RPBE-D3//r²SCAN+rVV10 gives CH4 adsorbed on bare Ge(111), with adatoms and rest atoms (2×2) (non-dissociative adsorption, θ = 0.60 nm⁻²) (remark: the same calculation in r2SCAN+rVV10 missed its lab check) an adsorption energy (negative if bound) of -0.16 eV. rev-vdW-DF2 on r²SCAN+rVV10 geometries predicts that one NH3 molecule in hydrogenated silicon-rich silicon nitride (SRN, a-SiN:H, H atomic fraction 13%) represented by Si52N56H16 (most favorable site in one cell, center to nearest glass atom 2.31 Å before insertion, shortest contact after insertion 1.99 Å for N–Si) (remark: not checked against measurements; the glass is a bond-switching model; for the intact gas, which may also react with the glass) has a solution energy (from the free gas, negative if bound) of -0.87 eV. r²SCAN+rVV10 predicts that the reaction Y-O + NH3 → Y-NH2 + H-O of one molecule with one Y-O bond in a-Y2Si2O7 (transition state, typical 2.3 Å bond, attacked Y [7 O], leaving O [1 Si, 3 Y, 98°, 105° and 129° to the bond]) (remark: a learned potential made the glass; other bonds change too; the attacked bond doesn't fully break) has an imaginary wavenumber with the rest of the glass held still of 554 cm-1, a distance from the attacked Y to the leaving O of 2.49 Å, a distance from the attacked Y to the molecule's N of 2.48 Å, a distance from the molecule's N to the transferred H of 1.85 Å and a distance from the leaving O to the transferred H of 1.00 Å. LAK on r²SCAN geometries predicts that an O atom (bonded to 3 In; 1.90 Å from the defect) at interstitial H (charge -1; as a hydroxyl; nearest metals Ga at 2.5 Å, In at 2.7 Å, In at 2.8 Å, In at 3.0 Å and In at 3.1 Å) in amorphous In-Ga oxide (In:Ga = 2:1) (remark: such values missed their lab check; a learned potential made the glass; it may ionize in a larger cell; metals trap two of the electrons, and in HSE06 such forms are almost never as stable as charge +1; includes a lasting rearrangement of the glass) has a quadrupole coupling C_Q of ¹⁷O of 3.03 MHz. optB86b-vdW on r²SCAN geometries predicts that a substitutional Mo impurity at the Ti site (MoTi) in TiSi (titanium silicide) (No. 62) (remark: not checked against measurements) has a solution energy (against bulk Mo and bulk Ti) of 1.06 eV. RPBE//rev-vdW-DF2 gives the reaction 5 Ti(CH3)2Cp2(g) + 13 SiH4(g) → Ti5Si3(s) + 10 cyclo[CH(SiH3)CHCHCHCH](g) + 5 C2H4(g) + 16 H2(g) (remark: this method missed its lab check, putting depositions too far uphill) an electronic reaction energy of 6.19 eV, a reaction free energy with each gas at 1 bar (200 °C) of -3.66 eV, a reaction free energy with each gas at 1 bar (300 °C) of -5.44 eV and a reaction free energy with each gas at 1 bar (400 °C) of -7.25 eV. r2SCAN meta-GGA gives a Zn atom (bonded to 4 O; 2.55 Å from the defect) at interstitial H (charge +1; as a hydroxyl; nearest metals Zn at 2.4 Å, Zn at 2.5 Å, Zn at 2.5 Å, Zn at 2.6 Å and Zn at 2.6 Å) in amorphous In-Zn-O with In:Zn = 1:5 (remark: not checked against measurements; a learned potential made the glass; includes a lasting rearrangement of the glass; without the cell's charged background, about 0.2 eV higher per unit of positive charge; with the core hole its sign may differ) an initial-state Zn 1s binding-energy shift (relative to its element's mean in the defect-free film) of 0.01 eV and an initial-state Zn 1s binding-energy shift (relative to the same atom without the defect) of 0.14 eV. PBEsol ΔSCF on r²SCAN+rVV10 geometries gives an N atom (in C4H13N2OTi; bonded to 2 C and Ti; one of 2 alike) of the adsorbed product of the step O-Ti(NMe2)3* + H2O → O-Ti(NMe2)2(OH)* + HNMe2 (earlier: Ti(NMe2)4 binds at O-H and loses NMe2 as HNMe2) on hydroxylated (0001) slab of hexagonal La2O3 (OH coverage: 10.0 nm⁻²) (adsorbate coverage of 0.83 per nm²) (remark: not checked against measurements; one of several forms of this termination; the surface is metastable, as it has a lower form; the product may have lower forms; a little less sure, as it converged slowly) a core-level N 1s binding-energy shift (relative to N bonded to 2 C and Ti in gaseous Ti(NMe2)4) of -1.58 eV. r2SCAN meta-GGA predicts that cleavage through a sheet of Pd on Co sites in the (111) plane of CoSi2 (Fm-3m) (fluorite-type structure, 2.05 Pd per nm² or 1 per 4 primitive cells of the plane, neutral cell, cut between atomic planes 1.53 Å apart, with Si outermost on both sides) has a rigid separation energy (rigidly separated, far apart) of 3.277 J/m². r²SCAN+rVV10 gives a 10-cation-layer free-standing slab of F-43m zinc blende GaN bounded by (110) faces (hkl for a 4.5 × 4.5 × 4.5 Å cell, 2×2 in-plane cell, +6 H2O per face per 57 Å²) (remark: not checked against measurements) a spacing between cation layers 1 and 2 (counted from the surface, mean of both faces) of 1.675 Å, a spacing between cation layers 2 and 3 (counted from the surface, mean of both faces) of 1.550 Å, a spacing between cation layers 3 and 4 (counted from the surface, mean of both faces) of 1.608 Å, a spacing between cation layers 4 and 5 (counted from the surface, mean of both faces) of 1.578 Å and a spacing between cation layers 5 and 6 (counted from the surface, mean of both faces) of 1.599 Å. PBEsol (partly with r²SCAN force constants) + T-matrix and Boltzmann transport predicts that a substitutional Li impurity at the C site (LiC) in 4H-SiC (4H structure, lithium shifted off the quasicubic carbon site to an interstitial-like position next to the vacancy, 1×10²⁰ defects per cm³ in the +1 charge state, ignoring scattering by free carriers) (remark: the same calculation in r2SCAN missed its lab check on dopants that give free carriers; the defect's scattering is probably a little low; from a small supercell, whose images affect the defect strongly; sensitive to a small gap between the defect's levels) has a mean phonon-defect scattering rate from the force-constant change alone (2 THz) of 2.2 ns⁻¹, a mean phonon-defect scattering rate from the force-constant change alone (3 THz) of 18 ns⁻¹, a mean phonon-defect scattering rate from the force-constant change alone (4 THz) of 150 ns⁻¹, a mean phonon-defect scattering rate from the force-constant change alone (6 THz) of 230 ns⁻¹, a mean phonon-defect scattering rate from the force-constant change alone (8 THz) of 170 ns⁻¹ and a mean phonon-defect scattering rate from the force-constant change alone (12 THz) of 170 ns⁻¹. LAK on r²SCAN geometries gives a Zn atom (bonded to 5 O; 2.36 Å from the defect) at an O vacancy holding two H (charge +2; as one H on metal and a hydroxyl; the missing O was bonded to 4 Zn; nearest metals Zn at 1.9 Å, Zn at 1.9 Å, Zn at 2.3 Å, Zn at 2.9 Å and Zn at 3.1 Å) in amorphous Ga-Zn-O with Ga:Zn = 1:5 (remark: such values missed their lab check; a learned potential made the glass) a quadrupole coupling C_Q of ⁶⁷Zn of -36.1 MHz. r2SCAN meta-GGA predicts that Rh at the Σ13 (510) symmetric tilt grain boundary about [001] in bcc Mo (1 solute atom per 0.76 nm²) (remark: this method missed its lab check) has a segregation energy from a substitutional site in bulk Mo (negative if bound) (most stable site) of -1.03 eV. r²SCAN+rVV10 gives the reaction O-V(NEtMe)3* → O-VH(NEtMe)2* + MeN=CHMe (β-hydride elimination; following O-H* + V(NEtMe)4 → O-V(NEtMe)3* + HNEtMe; the grafted V is bonded to one O of the surface) on hydroxylated α-cristobalite SiO2(101) with 4.9 single silanols per nm² (surface supercell of 1.63 nm²) (remark: not checked against measurements) a reaction energy (to the separated products) of 2.30 eV, a reaction energy (to the adsorbed products, before desorption) of 1.47 eV and a desorption energy of the gaseous product of 0.83 eV. r2SCAN meta-GGA predicts that Y diffusion by exchange with a vacancy in CuAl2 intermetallic (No. 140) (substitutional on the Al site, paired with V_Al) (remark: this method missed its lab check; an upper bound) has an activation energy of diffusion at a fixed vacancy concentration of 0.61 eV. HSE06 hybrid DFT gives Hf on Al's site next to Li on Al's site in wurtzite AlN (P63mc) (in its lowest form at each charge) (remark: not checked against measurements) a lowest principal value of the elastic dipole (positive if it expands the crystal) (charge -1, Fermi level at the valence band top) of -1.6 eV, a middle principal value of the elastic dipole (positive if it expands the crystal) (charge -1, Fermi level at the valence band top) of 20.6 eV and a highest principal value of the elastic dipole (positive if it expands the crystal) (charge -1, Fermi level at the valence band top) of 22.4 eV.